DFT results

| compound | symmetry | system | theory | remark | surface energy [J/m2] | observed |
|---|---|---|---|---|---|---|
| MgZn3O4 | Amm2 | (010) surface, 11.7 Å film | rigid-ion Morse (force field) | - | 2.84 | - |
| FeCoB2 | P21/m | (010) surface, 7.5 Å film | PET-OMat-S (machine-learned potential) | - | 3.03 | - |
| silver gallate (AgGaO₂) | #122 | (110) surface, thickness t = 7.2 Å | MACE-MPA-0 (machine-learned potential) | - | 0.84 | - |
| titanium(IV) oxide (TiO₂) | #62 | (001) surface, thickness t = 9.0 Å | PBE | doubtful: it includes the strain energy of another functional's geometry | 0.65 | TiO2 (rutile, P42/mnm): mean surface energy 2.2 J/m² (surface enthalpy) |
| chalcopyrite copper aluminium disulphide (110) | - | thickness t = 7.6 Å | PBE | - | 0.50 | - |
| CoNiSi (110) | #216 | thickness t = 9.5 Å | PBEsol | doubtful: it includes the strain energy of another functional's geometry | 2.20 | - |
| Ga2AlAsSb2 | Imm2 | (100) surface, 4.3 Å film | PBE | - | 0.42 | - |
| MnP-type palladium monogermanide (100) | #62 | thickness t = 11.4 Å | PET-OMat-S (machine-learned potential) | - | 1.19 | - |
| Cd₃HgTe₅Zn (010) | #8 | thickness t = 6.8 Å | PET-OMat-S (machine-learned potential) | - | 0.19 | - |
| BaPbSSe (112̄0) | #160 | thickness t = 4.5 Å | SevenNet-0 (machine-learned potential) | - | 0.27 | - |
| zinc-blende FeN | F-43m | (110) surface, 7.4 Å film | LDA | doubtful | 1.96 | - |
| rock-salt scandium(III) nitride (110) | #225 | thickness t = 15.8 Å | MACE-MPA-0 (machine-learned potential) | - | 2.55 | - |
| CsRbSnF6 | P3m1 | (11-20) surface, 6.2 Å film | revPBE | doubtful: it includes the strain energy of another functional's geometry | 0.34 | - |
| Ti2InC | P63/mmc | (11-20) surface, 4.7 Å film | PET-MAD-S 1.6 (machine-learned potential) | - | 2.32 | - |
| B₄Fe₂Mo (001) | #71 | thickness t = 18.8 Å | LDA (VWN) | doubtful: it includes the strain energy of another functional's geometry | 3.08 | - |
| HgY (110) | #221 | thickness t = 7.8 Å | r2SCAN | - | 1.01 | - |